First-principles data

Task: estimate the r²SCAN result for a Te substitutional on Br in a sheet of Ge2PBr (x_Te = 25%).
Answer: work function Φ 5.33 eV